Simulation summary

| Compound | Space group | System | Theory | Surface energy of the lowest termination of (001) [J/m²] | Work function of the lowest termination of (001) [eV] |
|---|---|---|---|---|---|
| Ba3Ta4O12 | #123 | face: (0 0 1) | DFT-r2SCAN | 0.37 | 1.12 |